Simulation summary

Crystal  System  Theory  Remark  Result
a-In–Ga–Zn–O with cation ratio In:Ga:Zn = 1:3:2  O atom (bonded to 1 Ga and 3 Zn at 1.85 to 2.25 Å), defect-free, quenched sample 4  DFT-r2SCAN  such values missed their lab check; a learned potential made the glass  quadrupole coupling C_Q of ¹⁷O -1.75 MHz; field-gradient asymmetry η 0.88
amorphous InGaZnO4 of low density (5.24 g/cm³)  O atom (bonded to 2 In and 1 Zn; 2.56 Å from the defect) at an O vacancy holding one H (charge +1; as H on metal; the missing O was bonded to 1 In, 1 Ga and 1 Zn; nearest metals Ga at 1.6 Å, Zn at 2.1 Å, In at 2.5 Å, Zn at 3.0 Å and In at 3.6 Å)  HSE06 on r²SCAN geometries  such values missed their lab check; a learned potential made the glass  quadrupole coupling C_Q of ¹⁷O -5.63 MHz
a-In–Ga–Zn–O with cation ratio In:Ga:Zn = 4:1:1  O atom (bonded to 3 In; 3.60 Å from the defect) at interstitial H (charge -1; as a hydroxyl; nearest metals In at 2.3 Å, Zn at 2.4 Å, In at 2.6 Å, In at 2.7 Å and In at 3.4 Å)  HSE06 on r²SCAN geometries  such values missed their lab check; a learned potential made the glass; it may ionize in a larger cell; metals trap two of the electrons, and in HSE06 such forms are almost never as stable as charge +1; includes a lasting rearrangement of the glass  quadrupole coupling C_Q of ¹⁷O 5.91 MHz
amorphous gallium zinc oxide with an atomic Ga:Zn ratio of 5:1  O atom (bonded to 3 Ga; 3.41 Å from the defect) at interstitial H (charge -1; as H on metal; nearest metals Ga at 1.6 Å, Ga at 2.4 Å, Ga at 2.9 Å, Ga at 3.0 Å and Zn at 3.1 Å)  LAK on r²SCAN geometries  such values missed their lab check; a learned potential made the glass; usually not the lowest form at this charge  quadrupole coupling C_Q of ¹⁷O 6.01 MHz
amorphous In-Ga-Zn oxide (In:Ga:Zn = 1:1:4)  O atom (bonded to 1 In, 1 Ga and 1 Zn at 1.83 to 2.08 Å), defect-free, quenched sample 1  r²SCAN with semicore states  such values missed their lab check; a learned potential made the glass; the sign means little, as η is near 1  quadrupole coupling C_Q of ¹⁷O 4.23 MHz
amorphous indium zinc oxide with an atomic In:Zn ratio of 1:5  O atom (bonded to 1 In and 3 Zn; 3.35 Å from the defect) at interstitial H (charge -1; as a hydroxyl; nearest metals In at 2.3 Å, Zn at 2.4 Å, Zn at 2.5 Å, Zn at 2.5 Å and Zn at 2.6 Å)  DFT-r2SCAN  such values missed their lab check; a learned potential made the glass; metals trap two of the electrons, and in HSE06 such forms are almost never as stable as charge +1  quadrupole coupling C_Q of ¹⁷O 5.63 MHz; field-gradient asymmetry η 0.45
a-In–Ga–Zn–O with cation ratio In:Ga:Zn = 5:1:6  O atom (of a hydroxyl; neighbours Zn at 2.10 Å (which has 4 O), In at 2.25 Å (6 O), In at 2.32 Å (6 O); H at 0.973 Å; 0.97 Å from the defect) at interstitial H (charge +1; as a hydroxyl; nearest metals Zn at 2.3 Å, Zn at 2.5 Å, In at 2.5 Å, In at 2.7 Å and In at 2.9 Å)  LAK on r²SCAN geometries  such values missed their lab check; a learned potential made the glass  quadrupole coupling C_Q of ¹⁷O -6.80 MHz; field-gradient asymmetry η 0.28
a-In–Ga–Zn–O with cation ratio In:Ga:Zn = 2:3:1  O atom (bonded to 2 In and 1 Ga; 2.25 Å from the defect) at an O vacancy holding two H (charge +2; as one H on metal and a hydroxyl; the missing O was bonded to 2 In, 1 Ga and 1 Zn; nearest metals Ga at 1.8 Å, In at 2.2 Å, Zn at 2.5 Å, In at 2.5 Å and In at 3.6 Å)  DFT-r2SCAN  such values missed their lab check; a learned potential made the glass  quadrupole coupling C_Q of ¹⁷O 5.43 MHz; field-gradient asymmetry η 0.15